Computed values

We ran DFT (LDA) on C2H2Cl4 [P21/c] (remark: doubtful) and found that its hole eff. mass (directional harmonic avg.) is 3.023 m0.
When SrAg2S2 [C2/c] is calculated with DFT-PBEsol (remark: doubtful: it relaxed to a cell whose proportions differ from the given one's by over 8%), the hole eff. mass (directional harmonic avg.) is 0.647 m0.
When UZn2P2O10 [C2/m] is calculated with PBEsol+SOC, the hole eff. mass (directional harmonic avg.) is 2.422 m0.
When CsK2Ag3C6 [C2/m] (on the lattice of RbK2Ag3C6) is calculated with EV93 (remark: doubtful), the hole eff. mass (directional harmonic avg.) is 1.089 m0.
We ran DFT-HSE06 on PbHg2S3 [P3m1] (remark: doubtful) and found that its hole eff. mass (directional harmonic avg.) is 0.716 m0.
When InTaP2O8 [C2/m] is calculated with DFT-r2SCAN (remark: doubtful), the hole eff. mass (directional harmonic avg.) is 2.718 m0.
We ran DFT-r2SCAN on RbIBr [Cm] (remark: doubtful) and found that its hole eff. mass (directional harmonic avg.) is 0.498 m0.
We ran rSCAN on Na2Li2SrP2 [R-3m] and found that its hole eff. mass (directional harmonic avg.) is 0.481 m0.